Calculated properties

With r²SCAN+U, we obtain for MnGe(BO3)2(01-12) surface (space group R-3, no. 148) (B termination above O) an outward relaxation of surface B atoms relative to the slab center of -0.53 angstrom.
Calculations on the (100) surface of SrPdSi (space group P213) (ending in Pd over Sr) with r2SCAN meta-GGA yield an outward relaxation of surface Pd atoms relative to the slab center of -0.13 angstrom.
With r2SCAN meta-GGA, we obtain for the (110) surface of zirconium rhodium boride ZrRh3B (space group Pm-3m, no. 221) (half a plane of Rh termination above ZrRhB) an outward relaxation of surface Rh atoms relative to the slab center of -0.20 angstrom.
With r2SCAN meta-GGA, we obtain for the (001) surface of Ag(AsF6)F (space group Pnma) (ending in 2 F (out of AsF2) over F, As (out of AsF2) and F) an outward relaxation of surface F atoms relative to the slab center of -0.21 angstrom.
With r2SCAN meta-GGA, we obtain for the (101) surface of palladium silver phosphide Pd5AgP (space group P4/mmm, no. 123) (half a plane of Pd termination above Pd and Pd) an outward relaxation of surface Pd atoms relative to the slab center of -0.16 angstrom.
With r²SCAN+U, we obtain for the (111) surface of Y2FeCrO6 (space group P21/c) (ending in O over 3 O) an outward relaxation of surface O atoms relative to the slab center of -0.16 angstrom.
Calculations on beta-BaV2(P2O7)2(010) surface (half a plane of Ba termination above O) with r²SCAN+U yield an outward relaxation of surface Ba atoms relative to the slab center of -0.20 angstrom.
With r2SCAN meta-GGA, we obtain for the (10-1) surface of SrCuSbOSe2 (space group P21/m) (ending in Cu over Se) an outward relaxation of surface Cu atoms relative to the slab center of -0.70 angstrom.